Computed values

CrB-type ScSi by r2SCAN meta-GGA => energy given off on taking up H2 0.51 eV per molecule, mass that the first step takes up as H2 2.76 %